DFT results

Task: estimate the r²SCAN+rVV10 result for La3CO2I3 (C2/m, No. 12).
Answer: theoretical direct band gap 1.23 eV

Q: What does DFT (r2SCAN) give for ordered Li2PdSn0.5Si0.5 (P-4m2, No. 115)?
A: The atomic volume is 14 Å3/atom.